Computed values

| Formula | Symmetry | Functional | Formation energy [eV per atom] |
|---|---|---|---|
| Bi1 Mg2 O6 Y1 | R3, No. 146 | r2SCAN meta-GGA | -2.49 |